Simulation summary

Compound	Case	Method	Result
first transition state in the aqueous cleavage of the Ti-O bond of Ti(OH)3-OTi(OH)3 (a cluster model of TiO2) by H2O2 (keeping its O-O bond)	3 further explicit waters, etchant at 1 mol/L, a path on which the metal first binds the new group; at this point: Ti-O forms	ωB97M-V/SMD//B3LYP-D4	Wiberg bond index of the Ti–O bond to the leaving group 0.94; partial charge on the central Ti from IAO population analysis 1.52 e; q_IAO(leaving O) -0.74 e; Wiberg bond index (WBI) for the incipient Ti–O bond 0.05
fourth transition state in the aqueous cleavage of the Ti-O bond of Ti(OH)3-OTi(OH)3 (a cluster model of TiO2) by two HF	3 further explicit waters, etchant at 1 mol/L, its parts already together, a path on which the metal first binds the new group; at this point: H transfer	ωB97M-V/SMD//B3LYP-D4	Wiberg bond index of the Ti–O bond to the leaving group 0.56; partial charge on the central Ti from IAO population analysis 1.48 e; q_IAO(leaving O) -0.82 e
transition state 2 of the aqueous-phase Ti(OH)₃-OTi(OH)₃ + H₃PO₄ reaction (Ti–O scission, cluster model of TiO₂)	3 further explicit waters, etchant at 1 mol/L, a path on which the metal first binds the new group; at this point: Ti-O forms	ωB97M-V/SMD//B3LYP-D4	Wiberg bond index of the Ti–O bond to the leaving group 1.05; partial charge on the central Ti from IAO population analysis 1.50 e; q_IAO(leaving O) -0.69 e; Wiberg bond index (WBI) for the incipient Ti–O bond 0.05
intermediate in the aqueous cleavage of the Ti-O bond of Ti(OH)3-OSi(OH)3 (a cluster model of a silicate of Ti) by H2O2 (keeping its O-O bond)	3 further explicit waters, etchant at 1 mol/L, a path on which the metal first binds the new group; at this point: with the bond whole and a new group other than water on the metal	ωB97M-V/SMD//B3LYP-D4	Wiberg bond index of the Ti–O bond to the leaving group 0.14; partial charge on the central Ti from IAO population analysis 1.50 e; q_IAO(leaving O) -0.90 e
the third transition state in the aqueous cleavage of the Ti-O bond of Ti(OH)3-OSi(OH)3 (a cluster model of a silicate of Ti) by HCl	3 further explicit waters, etchant at 1 mol/L, its parts already together, a path on which the metal first binds the new group; at this point: Ti-O breaks	ωB97M-V/SMD//B3LYP-D4	Wiberg bond index of the Ti–O bond to the leaving group 0.07; partial charge on the central Ti from IAO population analysis 1.42 e; q_IAO(leaving O) -0.90 e
third intermediate in the aqueous cleavage of the Ti-O bond of Ti(OH)3-OSi(OH)3 (a cluster model of a silicate of Ti) by HF2⁻	3 further explicit waters, etchant at 1 mol/L, a path on which the metal first binds the new group; at this point: with the bond whole and a new group other than water on the metal	ωB97M-V/SMD//B3LYP-D4	Wiberg bond index of the Ti–O bond to the leaving group 0.09; partial charge on the central Ti from IAO population analysis 1.42 e; q_IAO(leaving O) -0.91 e